First-principles data

compound & system & method & remark & core-level Pt 4f7/2 binding energy (from the Fermi level, calibrated to one measured line) [eV] & core-level Pt 4f7/2 binding-energy shift (relative to the substrate's own line) [eV] & initial-state part of the Pt 4f7/2 shift (relative to the substrate's own line) [eV] & final-state (screening) part of the Pt 4f7/2 shift (relative to the substrate's own line) [eV] \\
\hline
bare Pt(111) & surface Pt atom (bonded to 9 Pt, and to O of the adsorbate; level with the adsorbate-free surface's top heavy atom; one of 6 alike) beside reacted O3 (split into O2 (on Pt) and O (on Pt)), coverage 0.94 per nm² & r2SCAN ΔSCF on r2SCAN+rVV10 geometries & other products may be lower & 71.19 & 0.13 & 0.00 & 0.13 \\